{"formula": "HfTi₄V₂N₇", "sg": "#160", "case": "-0.75% biaxial strain parallel to (0001)", "xc": "DFT-PBEsol", "a [Å]": 2.965, "lattice parameter c [Å]": 51.15, "D_calc [g/cc]": 7.292, "avg. NN distance rNN [Å]": 2.089, "min. Hf–1NN distance [Å]": 2.184, "longest center-to-vertex distance in the Hf coordination polyhedron [Å]": 2.187}
{"formula": "PtPd₂NiSi₄", "sg": "#6", "case": "pressure: 1.5 GPa", "xc": "DFT-PBEsol", "a [Å]": 5.441, "b lattice parameter [Å]": 3.462, "lattice parameter c [Å]": 5.890, "D_calc [g/cc]": 8.666, "avg. NN distance rNN [Å]": 2.368, "min. Pd–1NN distance [Å]": 2.399}